{"formula": "PtPd₂(001) slab", "sg": "I4/mmm", "case": "5.9 Å film", "xc": "PBE", "average distance from each atom to its closest neighbor [Å]": 2.768, "height difference between the highest and lowest nuclei in the film [Å]": 3.875, "minimum nearest-neighbour distance [Å]": 2.768}
{"formula": "Ruddlesden–Popper Ba₃Zr₂O₇", "case": "As incorporated on the O sublattice (AsO) (site 2 of 3), 7.14% As", "xc": "PBEsol", "calculated largest energy gap near the Fermi level [eV]": 1.174, "calculated HOMO-LUMO gap [eV]": 0.000}
{"formula": "half-Heusler VFeSb(110) slab", "case": "8.2 Å film", "xc": "LDA", "remark": "doubtful: it includes the strain energy of another functional's geometry", "surface formation energy [J/m^2]": 2.28}
{"formula": "InAl₂GaO₆", "sg": "R3", "xc": "r2SCAN", "volume per atom [Å³ per atom]": 9.8}
{"formula": "ZnWO₄", "sg": "C2/c", "case": "atomically thin sheet, 3 layers", "xc": "PBE", "ionization potential [eV]": 7.59}
{"formula": "KLiTiN₂", "sg": "P4̄m2", "xc": "HSEsol", "calculated energy gap [eV]": 2.83}
{"formula": "ordered AlAs₀.₇₅Sb₀.₂₅", "sg": "Pmm2", "xc": "r2SCAN", "volume per atom [Å³ per atom]": 24.4}
{"formula": "K₂CuAs", "sg": "Cmcm", "xc": "PET-OMAD-S+D3(BJ) (machine-learned potential)", "volume per atom [Å³ per atom]": 24.8}
{"formula": "YSc₂In₂N₅(010) slab", "sg": "Imm2", "case": "7.0 Å film", "xc": "PBE", "electron affinity χ [eV]": 2.71}
{"formula": "ordered PdTe₀.₅Se₀.₅", "sg": "P6̄m2", "xc": "PBEsol", "volume per atom [Å³ per atom]": 19.5}
{"formula": "PbSrNb₂O₆", "sg": "Cmmm", "xc": "r²SCAN+rVV10", "average DOS within approximately ±0.4 eV of the Fermi level [states/eV per atom]": 0.303}
{"formula": "LiAsF6", "sg": "R-3", "case": "Sn substituting for As, 1 in 4", "xc": "LDA", "net spin magnetic moment per cell [μB]": 1, "largest single-site spin moment (m_max) [μB]": 0.094}
{"formula": "Ge3Si5", "sg": "Cm", "xc": "HSE03", "calculated energy gap [eV]": 0.47}
{"formula": "IrMn(110) slab", "sg": "P4/mmm", "case": "3.7 Å film", "xc": "PBEsol", "remark": "doubtful", "net magnetization [μB/atom]": 1.64}
{"formula": "CaCdBr4", "sg": "P2/m", "case": "sheet, 1 layer", "xc": "HSE06@PBE", "calculated lowest direct bandgap [eV]": 4.574}
{"formula": "NiFe", "case": "(101)-oriented film, about 10 Å thick ({111} on the underlying cubic axes), with Al for the outermost Fe", "xc": "PBE", "net magnetization [μB/atom]": 1.00}
{"formula": "HfSi", "case": "(100) film, about 14 Å thick, with Ti for the outermost Hf", "xc": "optB88-vdW", "work function Φ [eV]": 3.38}
{"formula": "BaCaAl₄Ga₄", "sg": "Cmmm", "xc": "MACE-MPA-0 (machine-learned potential)", "formation enthalpy [eV atom⁻¹]": -0.36}
{"formula": "In2AlSb3", "sg": "I-4m2", "case": "(100) surface, 4.5 Å film", "xc": "PBEsol", "average distance from each atom to its closest neighbor [Å]": 2.714, "height difference between the highest and lowest nuclei in the film [Å]": 3.384, "minimum nearest-neighbour distance [Å]": 2.625}
{"formula": "3C-SiC", "sg": "F-43m", "case": "B substituting for Si, 1 in 16", "xc": "LDA", "remark": "doubtful: it includes the strain energy of another functional's geometry", "substitutional energy [eV]": 2.43}
{"formula": "VSe₂", "sg": "P3̄m1", "xc": "PBEsol", "net magnetization [μB/atom]": 0.00}
{"formula": "La3YO6", "sg": "R-3", "xc": "PW91", "calculated energy gap [eV]": 4.00}
{"formula": "ferroelectric orthorhombic HfO₂(100) slab", "case": "5.2 Å film", "xc": "optB86b-vdW", "electron affinity χ [eV]": 3.50, "expt.": "HfO2 (phase not stated): electron affinity = 2.7 eV"}
{"formula": "Ti₂CO", "sg": "R3̄m", "case": "neutral C self-interstitial (Cᵢ), 28-atom cell, from the pure elements", "xc": "PBEsol", "E_form [eV]": 4.57}